Simulation summary

transition-state theory on r²SCAN+rVV10 predicts that the reaction Ru(tmm)(CO)3 → Ru(tmm)(CO)2* + CO (Ru(tmm)(CO)3 = tricarbonyl(trimethylenemethane)ruthenium) at a full inhibitor layer of aniline (bound by aniline + OH* → C6H6N* + H2O; 3.6 per nm²), less one molecule per cell, on wurtzite CoO(0001) with 5.7 bridging OH per nm² (a model of native cobalt oxide) (supercell area 1.40 nm², p_gas = 10 Pa) (remark: not checked against measurements; from a constrained structure, not a true saddle; other bonds change too; with estimated vibrations) has a log10 of the net turnover frequency in s⁻¹ at 150 °C, neglecting competing reactions of -10.1, a log10 of the net turnover frequency in s⁻¹ at 250 °C, neglecting competing reactions of -8.3 and a log10 of the net turnover frequency in s⁻¹ at 350 °C, neglecting competing reactions of -7.0. transition-state theory on rev-vdW-DF2//r²SCAN+rVV10 gives the reaction Mo(cht)(CO)3 → Mo(cht)(CO)2* + CO* (Mo(cht)(CO)3 = tricarbonyl(cycloheptatriene)molybdenum) at a full inhibitor layer of butanal (bound by butanal → C4H7O* + ½ H2; 4.0 per nm²), less one molecule per cell, on bare tungsten(110) (supercell area 1.48 nm², p_gas = 10 Pa) (remark: not checked against measurements; a higher saddle may lie on the way; a spectator ligand has slipped on or left its metal; from a constrained structure, not a true saddle; the inhibitors move aside, over an unknown barrier; the product can fall back, so it assumes a further step that takes 1 s; with estimated vibrations) a log10 of the net turnover frequency in s⁻¹ at 150 °C, neglecting competing reactions of -1.2, a log10 of the net turnover frequency in s⁻¹ at 250 °C, neglecting competing reactions of -1.1 and a log10 of the net turnover frequency in s⁻¹ at 350 °C, neglecting competing reactions of -1.0. transition-state theory on rev-vdW-DF2//r²SCAN+rVV10 predicts that the reaction [C8H17O3P]H* + MoO2Cl2 → [C8H17O3P]MoOCl2(OH)* at a full inhibitor layer of octylphosphonic acid (bound by OctPO3H2 → PC8H18O3* + ½ H2; 5.0 per nm²) on bare TiN(100) slab (supercell area 1.78 nm², p_gas = 10 Pa) (remark: not checked against measurements; from a constrained structure, not a true saddle; the product can fall back, so it assumes a further step that takes 1 s; the top may be a constrained point on the way into the layer; the top may be too high; with estimated vibrations) has a log10 of the net turnover frequency in s⁻¹ at 250 °C, neglecting competing reactions of -4.8, a log10 of the net turnover frequency in s⁻¹ at 400 °C, neglecting competing reactions of -6.7 and a log10 of the net turnover frequency in s⁻¹ at 550 °C, neglecting competing reactions of -8.0. transition-state theory on ωB97M-V//r²SCAN+rVV10 predicts that the reaction Ru(tmm)(CO)3 → Ru(tmm)(CO)2* + CO (Ru(tmm)(CO)3 = tricarbonyl(trimethylenemethane)ruthenium) at a full inhibitor layer of butanethiol (bound by BuSH + OH* → C4H9S* + H2O; 5.8 per nm²) on hydroxylated hexagonal La2O3(0001), with 10.0 OH per nm² (1.20 nm² cell, gas at 10 Pa) (remark: not checked against measurements; from a constrained structure, not a true saddle; the final products' energy is unknown; the slab has a lower form; the surface has many forms, and lower ones may exist; with estimated vibrations) has a log10 of the net turnover frequency in s⁻¹ at 150 °C, neglecting competing reactions of -95.3, a log10 of the net turnover frequency in s⁻¹ at 250 °C, neglecting competing reactions of -77.4 and a log10 of the net turnover frequency in s⁻¹ at 350 °C, neglecting competing reactions of -65.1. transition-state theory on HSE06-D3(BJ)//r²SCAN+rVV10 gives the reaction Mo(CO)6 → Mo(CO)5* + CO on (-111) facet of monoclinic HfO2 bearing 2.3 terminal and 2.3 bridging hydroxyl (OH) groups per square nanometer (supercell area 1.31 nm², p_gas = 10 Pa) (remark: r2SCAN+rVV10 missed its lab check on sticking probabilities; with estimated vibrations) a log10 of the net turnover frequency in s⁻¹ at 150 °C, neglecting competing reactions of -5.1, a log10 of the net turnover frequency in s⁻¹ at 250 °C, neglecting competing reactions of -4.2, a log10 of the net turnover frequency in s⁻¹ at 350 °C, neglecting competing reactions of -3.6 and a log10 of the net turnover frequency in s⁻¹ at 450 °C, neglecting competing reactions of -3.1. transition-state theory on optB88-vdW//r²SCAN+rVV10 gives the reaction Ru(tmm)(CO)3 → Ru(tmm)(CO)3* (between the inhibitors; Ru(tmm)(CO)3 = tricarbonyl(trimethylenemethane)ruthenium) at a full inhibitor layer of (tert-butyl)(dimethylamino)dimethylsilane (bound by SiMe2(tBu)(NMe2) → SiC8H20N* + ½ H2; 1.9 per nm²) on bare ruthenium(0001) (supercell area 1.57 nm², p_gas = 10 Pa) (remark: not checked against measurements; from a constrained structure, not a true saddle; the inhibitors move aside, over an unknown barrier; the top may be a constrained point on the way into the layer; with estimated vibrations) a log10 of the net turnover frequency in s⁻¹ at 150 °C, neglecting competing reactions of -9.8, a log10 of the net turnover frequency in s⁻¹ at 250 °C, neglecting competing reactions of -8.2 and a log10 of the net turnover frequency in s⁻¹ at 350 °C, neglecting competing reactions of -7.1. transition-state theory on r²SCAN+rVV10 gives the reaction Ru(tmm)(CO)3 → Ru(tmm)(CO)2* + CO* (Ru(tmm)(CO)3 = tricarbonyl(trimethylenemethane)ruthenium) at a full inhibitor layer of p-toluidine (bound by toluidine → C7H8N* + ½ H2; 4.0 per nm²), less one molecule per cell, on bare copper(111) (supercell area 1.48 nm², p_gas = 10 Pa) (remark: not checked against measurements; from a constrained structure, not a true saddle; the inhibitors move aside, over an unknown barrier; the product can fall back, so it assumes a further step that takes 1 s; the top may be a constrained point on the way into the layer; with estimated vibrations) a log10 of the net turnover frequency in s⁻¹ at 150 °C, neglecting competing reactions of -4.0, a log10 of the net turnover frequency in s⁻¹ at 250 °C, neglecting competing reactions of -5.7 and a log10 of the net turnover frequency in s⁻¹ at 350 °C, neglecting competing reactions of -6.9. transition-state theory on r²SCAN+rVV10 gives the reaction [C4H9S]* + HfCl4 → Cl* + [C4H9S]HfCl3* at a full inhibitor layer of butanethiol (bound by BuSH → C4H9S* + ½ H2; 5.0 per nm²), less one molecule per cell, on 0.50 ML O/Mo(110) in the (2×1) phase (3-fold hollow sites) (supercell area 1.82 nm², p_gas = 10 Pa) (remark: not checked against measurements; from a constrained structure, not a true saddle; the product can fall back, so it assumes a further step that takes 1 s; the reference layer relaxed to a lower form; the top may be a constrained point on the way into the layer; with estimated vibrations) a log10 of the net turnover frequency in s⁻¹ at 150 °C, neglecting competing reactions of -0.4, a log10 of the net turnover frequency in s⁻¹ at 250 °C, neglecting competing reactions of -0.5 and a log10 of the net turnover frequency in s⁻¹ at 350 °C, neglecting competing reactions of -1.3. transition-state theory on optB88-vdW//r²SCAN+rVV10 predicts that the reaction Si-H* + Ru(tmm)(CO)3 → Si-Ru(CO)3(tmm·H)* (Ru(tmm)(CO)3 = tricarbonyl(trimethylenemethane)ruthenium) on silicon (100) surface, 2×1 dimer reconstruction, with one hydrogen atom on each dimer atom (supercell area 1.18 nm², p_gas = 10 Pa) (remark: r2SCAN+rVV10 missed its lab check on sticking probabilities; from a constrained structure, not a true saddle; with estimated vibrations) has a log10 of the net turnover frequency in s⁻¹ at 350 °C, neglecting competing reactions of -8.0 and a log10 of the net turnover frequency in s⁻¹ at 450 °C, neglecting competing reactions of -6.8. transition-state theory on HSE06-D3(BJ)//r²SCAN+rVV10 predicts that the reaction Ru(EtCp)* + H2 → RuH(EtCp)* + H* (with that H on an atom that held the fragment) on amorphous MoO3 with 4.1 OH per nm² (a model of molybdenum's native oxide), carrying the product of O-H* + Ru(EtCp)(dmpd) → O-Ru(EtCp)* + Hdmpd (supercell area 1.46 nm², p_gas = 10 Pa) (remark: not checked against measurements; from a constrained structure, not a true saddle; one patch of a glass that a learned potential made; the precursor's own reaction is doubtful; the product can fall back, so it assumes a further step that takes 1 s; with estimated vibrations) has a log10 of the net turnover frequency in s⁻¹ at 150 °C, neglecting competing reactions of -4.9, a log10 of the net turnover frequency in s⁻¹ at 250 °C, neglecting competing reactions of -5.2, a log10 of the net turnover frequency in s⁻¹ at 350 °C, neglecting competing reactions of -6.0 and a log10 of the net turnover frequency in s⁻¹ at 450 °C, neglecting competing reactions of -6.6. transition-state theory on rev-vdW-DF2//r²SCAN+rVV10 gives the reaction C5H14NSi* → CH2* + C4H12NSi* at a full inhibitor layer of (dimethylamino)trimethylsilane (bound by SiMe3(NMe2) → SiC5H14N* + ½ H2; 0.9 per nm²) on NiSi(010) without adsorbates, in the Pnma convention that takes b as the shortest axis (1.13 nm² supercell) (remark: r2SCAN+rVV10 missed its lab check on layers' densities and losses; faster ways of decomposing weren't searched; the product can fall back, so it assumes a further step that takes 1 s; the products may lie far above their lowest places; the slab has a lower form; with estimated vibrations) a log10 of the net turnover frequency in s⁻¹ at 150 °C, neglecting competing reactions of -10.9, a log10 of the net turnover frequency in s⁻¹ at 250 °C, neglecting competing reactions of -8.8, a log10 of the net turnover frequency in s⁻¹ at 350 °C, neglecting competing reactions of -7.4 and a log10 of the net turnover frequency in s⁻¹ at 450 °C, neglecting competing reactions of -6.4. transition-state theory on optB88-vdW//r²SCAN+rVV10 predicts that the reaction [C4H9S]* + Hf(NMe2)4 → NMe2* + [C4H9S]Hf(NMe2)3 (Hf(NMe2)4 = tetrakis(dimethylamido)hafnium) at a full inhibitor layer of butanethiol (bound by BuSH + OH* → C4H9S* + H2O; 3.8 per nm²) on disordered RuO2 layer on Ru(0001), with 3.8 OH per nm² (a model of ruthenium's native oxide) (supercell area 1.57 nm², p_gas = 10 Pa) (remark: not checked against measurements; from a constrained structure, not a true saddle; its electronic state is in doubt; one patch of a glass that a learned potential made; the separated products may be too high; with estimated vibrations) has a log10 of the net turnover frequency in s⁻¹ at 150 °C, neglecting competing reactions of -11.2, a log10 of the net turnover frequency in s⁻¹ at 250 °C, neglecting competing reactions of -10.0 and a log10 of the net turnover frequency in s⁻¹ at 350 °C, neglecting competing reactions of -9.3.